First-principles data

1. pyrite-type nickel disulfide: r2SCAN volumetric mass density 4.42 g/cm³, E_hull (compound itself excluded from the hull) -52 meV/atom, cohesive energy (E_coh) 3.95 eV per atom; vs experiment: density = 4.46 g/cm³ (vaesite, Ni-saturated phase, X-ray lattice data)
2. Er6Ni2Ga in Immm: r2SCAN spectral width of the hyperbolic region 0.00 eV, chroma C* 5, lightness index L* 79, redness (a*) 0.00, colour coordinate b* 5, lowest plasma energy ħω_p over all polarisations 1.63 eV
3. Ge(SeO3)2 in P2_1/c: HSE06+D3 formation energy -1.08 eV per atom
4. (110)-oriented dysprosium orthoferrite surface in Pm-3m: r²SCAN+U (remark: perhaps lowered by a distortion) γ_surf 0.60 J/m2
5. YAM (YAM): r2SCAN G 70 GPa, modulus of elasticity 181 GPa
6. Ti3Te2 in I4/mmm: r²SCAN+rVV10 second-largest principal plasma energy ħω_p as a fraction of the largest 0.99, solar absorptance of a flat surface 54 %, visible light transmittance of a film 10 nm thick 31 %, plasmonic figure of merit −ε′/ε″ at 633 nm 0.00, reflectance at 633 nm 48 %, difference in %R between polarizations (λ = 633 nm) 14 points
7. ScSI in Pmmn: r²SCAN+rVV10 magnetic moment per atom 0.00 μ_B/atom
8. ordered Ga0.5Al0.5Cl2 in P2_1/c: DD-r²SCANH with spin-orbit coupling calculated Eg 7.20 eV